{"formula": "LiLuNiGe", "sg": "F-43m", "xc": "optB86b-vdW", "hole conductivity effective mass (directional harmonic mean) [m₀]": 0.281, "Hill-averaged shear modulus GH [GPa]": 56.74, "E_Hill [GPa]": 142.8, "single-crystal elastic constant C11 [GPa]": 159.0, "single-crystal elastic constant C12 [GPa]": 68.62}